{"compound": "amorphous InGaZnO₄ with a low mass density of 5.24 g cm⁻³", "system": "O atom (bonded to 2 In and 1 Zn; 2.98 Å from the defect) at interstitial H (charge +1; as a hydroxyl; nearest metals Zn at 2.4 Å, Zn at 2.4 Å, In at 2.7 Å, In at 2.7 Å and In at 2.7 Å)", "method": "LAK on r2SCAN geometries", "remark": "such values missed their lab check; a learned potential made the glass", "¹⁷O QCC (C_Q) [MHz]": 4.77}